At the r2SCAN+rVV10 level, AlP (100) [F-43m] on top of Cu3NbS4 (100) [P-43m], coincidence cell 2 shows a closest atomic contact across the interface of 2.22 angstrom.
According to r2SCAN+rVV10, Gd2BiO2 (001) [I4/mmm] on top of PbS (100) [Fm-3m] has a closest atomic contact across the interface of 2.96 angstrom and an interface dipole potential of 0.221 eV.
According to r2SCAN+rVV10, NbAs (001) [I4_1md] on top of Sb2TeSe2 (0001) [R3m] has a closest atomic contact across the interface of 2.85 angstrom.
At the r2SCAN+rVV10 level, NbN (100) [Fm-3m] on top of Bi12SiO20 (100) [I23] shows a closest atomic contact across the interface of 1.96 angstrom.
According to r2SCAN+rVV10, Cmcm Y3Ge4(001) on C2/c Nb2O5(100) has a closest atomic contact across the interface of 2.15 angstrom and an interface dipole potential of -2.19 eV.
At the r2SCAN+rVV10 level, IrGe (001) [Pnma] on top of Bi2SiO5 (100) [Cmc2_1] shows a closest atomic contact across the interface of 1.84 angstrom and an interface dipole potential of 0.0192 eV.
At the r2SCAN+rVV10 level, Ca (111) [Fm-3m] on top of C (111) [Fd-3m], coincidence cell 2 shows a closest atomic contact across the interface of 2.24 angstrom.
At the r2SCAN+rVV10 level, Pnma Ni2Si(001) on Fm-3m ZrO2(110), fit 2 shows a closest atomic contact across the interface of 1.74 angstrom and an interface dipole potential of 2.21 eV.
According to r2SCAN+rVV10, CaTe (100) [Fm-3m] on top of 6H SiC (0001)B has a closest atomic contact across the interface of 2.22 angstrom.
At the r2SCAN+rVV10 level, IrO2 (110) [P4_2/mnm] on top of HfS2 (0001) [P-3m1] shows a closest atomic contact across the interface of 2.88 angstrom and an interface dipole potential of 0.212 eV.
According to r2SCAN+rVV10, ZnS (0001)A [P6_3mc] [4H polytype] on top of CaF2 (111) [Fm-3m] has a closest atomic contact across the interface of 2.04 angstrom and an interface dipole potential of 0.946 eV.
According to r2SCAN+rVV10, RuO2 (110) [P4_2/mnm] on top of CdS (11-20) [P6_3mc] has a closest atomic contact across the interface of 1.66 angstrom and an interface dipole potential of 0.328 eV.
At the r2SCAN+rVV10 level, P63/mmc VP(10-10) on F-43m ZnTe(110), fit 2 shows a closest atomic contact across the interface of 2.36 angstrom and an interface dipole potential of 0.452 eV.
According to r2SCAN+rVV10, BaTiO3 (100) [Amm2] on top of BeSe (110) [F-43m] has a closest atomic contact across the interface of 3.31 angstrom.
At the r2SCAN+rVV10 level, Fm-3m Au(111) on C2/c BiVO4(110) shows a closest atomic contact across the interface of 2.40 angstrom and an interface dipole potential of 0.662 eV.
At the r2SCAN+rVV10 level, RuAl (100) [Pm-3m] on top of Bi2Se3O10 (11-1) [C2/c] shows a closest atomic contact across the interface of 1.91 angstrom and an interface dipole potential of -0.202 eV.